alpha-quartz silica (space group No. 154), H–Sn defect pair (H_i–Sn_Si), charge 0, spin 1/2, about C1 symmetry, nucleus: O with 2 Si at 1.62 Å, 2.97 Å from the atom with the most spin
functional: PBEsol on HSE06 geometries
¹⁷O isotropic hyperfine coupling constant: -50.3 MHz
¹⁷O anisotropic HFCC A_aniso (A∥ = A_iso + 2A_aniso): -6.73 MHz
quadrupolar coupling constant χ of oxygen-17: -5.11 MHz
net unpaired spin inside the atomic Voronoi polyhedron: 0.075 electrons

m-hafnium oxide, C replacing O (C_O), charge +1, spin 1/2, on the O site with 3 Hf at a mean 2.08 Å, about C1 symmetry, nucleus: O with 3 Hf at 2.05 to 2.13 Å, 2.72 Å from the atom with the most spin
functional: DD-PBE0 on HSE06 geometries
¹⁷O isotropic hyperfine coupling constant: -8.09 MHz
¹⁷O anisotropic HFCC A_aniso (A∥ = A_iso + 2A_aniso): -4.13 MHz
net unpaired spin inside the atomic Voronoi polyhedron: 0.031 electrons